Simulation summary

According to hybrid DFT (HSE06), an Al–Mg defect pair (Al_{Ga}–Mg_{Ga}) in beta-Ga2O3 (C2/m, no. 12) (charge +1, spin 1, on the Ga site with 6 O at a mean 2.00 Å and the Ga site with 6 O at a mean 2.00 Å, about C1 symmetry, nucleus: O with 2 Ga at 1.92 to 2.11 Å and 1 Mg at 2.14 Å, with the most spin) has a ¹⁷O A_iso of -26.3 MHz, an electron–nuclear dipolar coupling constant T for ¹⁷O (A∥ = A_iso + 2T) of -64.9 MHz, an e²qQ/h for ¹⁷O of -14.0 MHz, a η_EFG of 0.40, a ∫(ρ↑ − ρ↓) dV over the atom's Voronoi cell of 0.880 electrons and a spin-up minus spin-down s occupation in the atom's PAW sphere of 0.013 electrons.

According to PBEsol on HSE06 geometries, Sn on Si's site next to Zr on Si's site in α-quartz SiO2 (P3221) (charge +1, spin 1/2, about C1 symmetry, nucleus: O with 1 Si at 1.62 Å and 1 Zr at 1.93 Å, 2.57 Å from the atom with the most spin) has a ¹⁷O A_iso of -12.2 MHz, an electron–nuclear dipolar coupling constant T for ¹⁷O (A∥ = A_iso + 2T) of -13.5 MHz, an e²qQ/h for ¹⁷O of -2.22 MHz and a ∫(ρ↑ − ρ↓) dV over the atom's Voronoi cell of 0.084 electrons.